First-principles data

We ran HSE06 on interstitial As in zinc-blende gallium monoarsenide (No. 216) (μ_tot(q = 0) = 1 μB, μ_tot(q = -1) = 0 μB, q = 0 in a metastable atomic configuration) (remark: such energies were too low in their lab check) and found that its vertical emission energy for radiative electron capture at charge state 0 is 0.13 eV, its vertical excitation energy from the defect level to the CBM, initial charge state -1 is 0.73 eV, its photon energy of vertical emission on hole capture at charge -1, if radiative is 0.62 eV and its vertical excitation energy from the VBM to the defect level, initial charge state 0 is 1.22 eV.
We ran DD-r²SCAN on Hf on Al's site next to interstitial H in α-Al2O3 (R-3c) (net spin 1 μB at charge +1 and 0 μB at charge 0) (remark: one charge is never the lowest (negative U); such values missed their lab check) and found that its vertical emission energy for radiative electron capture at charge state +1 is 4.02 eV, its vertical excitation energy from the defect level to the CBM, initial charge state 0 is 7.79 eV, its photon energy of vertical emission on hole capture at charge 0, if radiative is 2.36 eV and its vertical excitation energy from the VBM to the defect level, initial charge state +1 is 6.12 eV.
We ran DD-r²SCAN on the vacancy-vacancy pair (Vac_Zr–Vac_O) in hafnium zirconate (No. 7) (O position, neighbour shell 1 Hf + 2 Zr averaging 2.11 Å, spin moment 1 μB at q = +1, 0 μB at q = 0, metastable at q = +1) (remark: the host also self-traps holes; such values missed their lab check) and found that its photon energy of vertical emission on hole capture at charge 0, if radiative is 0.10 eV and its vertical excitation energy from the VBM to the defect level, initial charge state +1 is 2.80 eV.
We ran HSE06 on Pt at the Mg position in B1 magnesium monoxide (total spin moment of 0 μB in the +2 charge state and 1 μB in the +1 charge state) (remark: such energies were too low in their lab check) and found that its vertical emission energy for radiative electron capture at charge state +2 is 2.03 eV, its vertical excitation energy from the defect level to the CBM, initial charge state +1 is 5.54 eV, its photon energy of vertical emission on hole capture at charge +1, if radiative is 1.00 eV and its vertical excitation energy from the VBM to the defect level, initial charge state +2 is 4.51 eV.
When Sn on Si's site next to interstitial H in α-quartz SiO2 (P3221) (net spin 0 μB at charge +1 and 1 μB at charge 0) is calculated with HSE06 (remark: such energies were too low in their lab check), the vertical emission energy for radiative electron capture at charge state +1 is 1.66 eV, the vertical excitation energy from the defect level to the CBM, initial charge state 0 is 5.64 eV, the photon energy of vertical emission on hole capture at charge 0, if radiative is 2.18 eV and the vertical excitation energy from the VBM to the defect level, initial charge state +1 is 6.16 eV.
We ran HISS on Se at the O position in monoclinic gallium sesquioxide (O site with 3 Ga ligands, mean bond length 1.91 Å, net spin moment 1 μB when the charge is +1 and 0 μB when it is 0) (remark: one charge is never the lowest (negative U); the host also self-traps holes; such values missed their lab check) and found that its photon energy of vertical emission on hole capture at charge 0, if radiative is 0.94 eV and its vertical excitation energy from the VBM to the defect level, initial charge state +1 is 3.12 eV.
When the vacancy-O pair (Vac_N–O_N) in wurtzite gallium mononitride (No. 186) (μ_tot(q = +2) = 0 μB, μ_tot(q = +1) = 1 μB, q = +2 in a metastable atomic configuration) is calculated with HISS (remark: the pair isn't bound at some charges; such values missed their lab check), the vertical emission energy for radiative electron capture at charge state +2 is 0.31 eV, the vertical excitation energy from the defect level to the CBM, initial charge state +1 is 1.96 eV, the photon energy of vertical emission on hole capture at charge +1, if radiative is 2.10 eV and the vertical excitation energy from the VBM to the defect level, initial charge state +2 is 3.75 eV.
We ran r2SCAN on Nb on Hf's site next to Si on Hf's site in monoclinic HfO2 (P21/c) (net spin 1 μB at charge 0 and 2 μB at charge -1, in a metastable form at charge -1) (remark: the host also self-traps holes; such energies were too low in their lab check) and found that its photon energy of vertical emission on hole capture at charge -1, if radiative is 3.43 eV.
When a N-on-B antisite defect in boron nitride (No. 216) (total spin moment of 0 μB in the +2 charge state and 1 μB in the +1 charge state) is calculated with HSE06 (remark: such energies were too low in their lab check), the vertical emission energy for radiative electron capture at charge state +2 is 1.43 eV, the vertical excitation energy from the defect level to the CBM, initial charge state +1 is 5.79 eV and the vertical excitation energy from the VBM to the defect level, initial charge state +2 is 4.36 eV.
We ran HISS on Ru at the Ti position in rutile (titanium(IV) oxide) (total spin moment of 2 μB in the +2 charge state and 3 μB in the +1 charge state) (remark: a lower electronic state was found; depends on the cell's size; such values missed their lab check) and found that its vertical emission energy for radiative electron capture at charge state +2 is 2.54 eV.
We ran DD-r²SCAN on Ir at the Zr position in monoclinic zirconium(IV) oxide (No. 14) (total spin moment of 2 μB in the +1 charge state and 1 μB in the 0 charge state) (remark: the spin is unsure; such values missed their lab check) and found that its vertical emission energy for radiative electron capture at charge state +1 is 3.04 eV and its vertical excitation energy from the defect level to the CBM, initial charge state 0 is 4.79 eV.
We ran HSE06 on Cu at the Zn position in zinc-blende ZnS (total spin moment of 1 μB in the 0 charge state and 0 μB in the -1 charge state) (remark: such energies were too low in their lab check) and found that its vertical emission energy for radiative electron capture at charge state 0 is 2.06 eV, its vertical excitation energy from the defect level to the CBM, initial charge state -1 is 2.59 eV, its photon energy of vertical emission on hole capture at charge -1, if radiative is 0.79 eV and its vertical excitation energy from the VBM to the defect level, initial charge state 0 is 1.32 eV.
We ran r2SCAN on Tc at the In position in ZB indium monophosphide (total spin moment of 2 μB in the +2 charge state and 1 μB in the +1 charge state) (remark: one charge would lose its carrier to a band; such energies were too low in their lab check) and found that its vertical emission energy for radiative electron capture at charge state +2 is 0.97 eV and its vertical excitation energy from the VBM to the defect level, initial charge state +2 is 0.06 eV.
We ran HISS on Ge at the La position in hexagonal lanthanum sesquioxide (total spin moment of 1 μB in the -2 charge state and 0 μB in the -3 charge state) (remark: one charge is never the lowest (negative U); it has rearranged away from the named sites; the host also self-traps holes; such values missed their lab check) and found that its photon energy of vertical emission on hole capture at charge -3, if radiative is 3.85 eV and its vertical excitation energy from the VBM to the defect level, initial charge state -2 is 5.80 eV.
We ran HISS on vanadium at the Si position complexed with Ga at the Si position in 4H-carborundum (at the h site of Si and the k site of Si, spin moment 1 μB in charge state -1 and 2 μB in charge state -2) (remark: the pair isn't bound at some charges; such values missed their lab check) and found that its vertical emission energy for radiative electron capture at charge state -1 is 0.63 eV, its vertical excitation energy from the defect level to the CBM, initial charge state -2 is 1.52 eV, its photon energy of vertical emission on hole capture at charge -2, if radiative is 2.16 eV and its vertical excitation energy from the VBM to the defect level, initial charge state -1 is 3.05 eV.
When the vacancy-Si pair (Vac_O–Si_Zn) in wurtzite zinc monoxide (No. 186) (total spin moment of 1 μB in the +3 charge state and 0 μB in the +2 charge state) is calculated with HISS (remark: one charge is never the lowest (negative U); the pair isn't bound at some charges; such values missed their lab check), the vertical emission energy for radiative electron capture at charge state +3 is 0.53 eV, the vertical excitation energy from the defect level to the CBM, initial charge state +2 is 2.84 eV, the photon energy of vertical emission on hole capture at charge +2, if radiative is 0.62 eV and the vertical excitation energy from the VBM to the defect level, initial charge state +3 is 2.93 eV.
We ran DD-r²SCAN on Tc at the In position in c-diindium trioxide (at the In site with 6 O neighbors (average distance 2.18 Å), spin moment 2 μB in the +2 charge state and 3 μB in the +1 charge state, with the +2 charge state in a metastable structure) (remark: the host also self-traps holes; such values missed their lab check) and found that its photon energy of vertical emission on hole capture at charge +1, if radiative is 0.22 eV and its vertical excitation energy from the VBM to the defect level, initial charge state +2 is 2.09 eV.
When Zn at the Ti position in tetragonal strontium titanium trioxide (total spin moment of 1 μB in the -1 charge state and 0 μB in the -2 charge state) is calculated with DD-r²SCAN (remark: one charge is never the lowest (negative U); depends on the cell's size; may include a distortion of the host itself; such values missed their lab check), the vertical emission energy for radiative electron capture at charge state -1 is 1.81 eV and the vertical excitation energy from the VBM to the defect level, initial charge state -1 is 1.94 eV.
When a Ca vacancy defect in alpha-calcium difluoride (total spin moment of 0 μB in the 0 charge state and 1 μB in the -1 charge state) is calculated with r2SCAN (remark: such energies were too low in their lab check), the vertical emission energy for radiative electron capture at charge state 0 is 3.44 eV and the vertical excitation energy from the VBM to the defect level, initial charge state 0 is 4.59 eV.
We ran HISS on Re at the Ga position in CuAu-type InGaAs2 (total spin moment of 1 μB in the +1 charge state and 0 μB in the 0 charge state) (remark: such values missed their lab check) and found that its vertical emission energy for radiative electron capture at charge state +1 is 0.37 eV, its vertical excitation energy from the defect level to the CBM, initial charge state 0 is 0.53 eV, its photon energy of vertical emission on hole capture at charge 0, if radiative is 0.41 eV and its vertical excitation energy from the VBM to the defect level, initial charge state +1 is 0.58 eV.
We ran r2SCAN on a Ge vacancy defect in tetragonal germanium(IV) oxide (total spin moment of 1 μB in the -3 charge state and 0 μB in the -4 charge state) (remark: such energies were too low in their lab check) and found that its vertical emission energy for radiative electron capture at charge state -3 is 0.70 eV, its vertical excitation energy from the defect level to the CBM, initial charge state -4 is 1.70 eV, its photon energy of vertical emission on hole capture at charge -4, if radiative is 0.80 eV and its vertical excitation energy from the VBM to the defect level, initial charge state -3 is 1.81 eV.
We ran HISS on the vacancy-Zn pair (Vac_Ga–Zn_Ga) in indium gallium zinc oxide (No. 10) (cation-ordered structure, total magnetic moment 3 μB for q = +1 and 2 μB for q = 0, metastable configuration at q = +1) (remark: the same atoms are lower as another defect; such values missed their lab check) and found that its vertical emission energy for radiative electron capture at charge state +1 is 1.59 eV and its vertical excitation energy from the VBM to the defect level, initial charge state +1 is 2.46 eV.
We ran HSE06 on S on C's site next to interstitial H in C (Fd-3m) (net spin 0 μB at charge +1 and 1 μB at charge 0) (remark: such energies were too low in their lab check) and found that its vertical emission energy for radiative electron capture at charge state +1 is 0.86 eV, its vertical excitation energy from the defect level to the CBM, initial charge state 0 is 1.78 eV, its photon energy of vertical emission on hole capture at charge 0, if radiative is 3.51 eV and its vertical excitation energy from the VBM to the defect level, initial charge state +1 is 4.44 eV.